Computed values

Task: estimate the LAK on r2SCAN geometries result for a Ga atom (bonded to 4 O; 1.98 Å from the defect) at an O vacancy holding one H (charge +1; as H on metal; the missing O was bonded to 1 In, 2 Ga and 1 Zn; nearest metals Ga at 2.0 Å, Ga at 2.0 Å, Zn at 2.1 Å, In at 2.4 Å and Zn at 3.7 Å) in amorphous InGaZnO4 of low density (5.24 g/cm³) (remark: such values missed their lab check; a learned potential made the glass; the structure isn't a minimum in HSE06).
Answer: quadrupole coupling C_Q of ⁷¹Ga -14.4 MHz